We ran r²SCAN molecular dynamics on one impact of a neutral 5 eV Cl atom on amorphous SiO2 with 1.4 free OH per nm² (incident along the normal, on a line that passes 0.34 Å from O 0.6 Å below the top and 1.46 Å from Si 1.2 Å below the top, slab at 0 K) (remark: the total energy wasn't well conserved; one trajectory, not a mean; a learned potential made the glass) and found that its maximum recoil energy E$_{r}$,max of O slab atoms is 2.31 eV, its maximum recoil energy E$_{r}$,max of Si slab atoms is 0.34 eV and its maximum recoil energy E$_{r}$,max of H slab atoms is 0.20 eV.